Crystal & Symmetry & Method & Result \\
\hline
Hf₂Zr₃Rh & No. 166 & SevenNet-l3i5 (machine-learned potential) & Hill shear modulus 19.83 GPa; Young's modulus E in the Hill approximation 56.24 GPa; elastic stiffness c11 136.1 GPa; elastic stiffness c12 94.35 GPa; elastic stiffness c13 102.9 GPa; elastic stiffness c33 172.3 GPa \\
Al₂BiSbO₈ & No. 71 & SevenNet-l3i5 (machine-learned potential) & Hill shear modulus 94.26 GPa; Young's modulus E in the Hill approximation 240.3 GPa; ω_max(Γ) of the simulation cell 716.2 cm⁻¹; mixing enthalpy with respect to Cmmm AlBiO₄ and Cmmm AlSbO₄ 8.381 meV/atom; Voigt-Reuss-Hill Poisson ratio ν_VRH 0.275; vL (polycrystal) 6.883 km/s \\